{"formula": "ZnN4H8Cl2", "sg": "C2/m", "xc": "r²SCAN+rVV10", "bulk modulus [GPa]": 33}